Calculated properties

| Crystal | Case | Theory | Energy of the S = 1 state relative to the S = 0 state [kJ/mol] |
|---|---|---|---|
| gaseous Ti(C12H28N2Si2)2 (C12H28N2Si2 has SMILES C[Si](C)(C)[N-]C1CCCCC1[N-][Si](C)(C)C) | from the crystal with space group P31, 3 formula units per primitive cell, hypothetical packing copied from the Zr analogue | r²SCAN on an unrelaxed geometry taken from a crystal | 187 |